DFT results

We ran r2SCAN+rVV10 on NaSrPu₂Te₄ (space group P2/m, #10) and found that its magnetisation μ0M is 0.47 T and its Fermi-level spin polarization is 100 %.
We ran r2SCAN meta-GGA on Ba₂CaF₈ (space group Cm, #8) and found that its magnetisation μ0M is 0.14 T.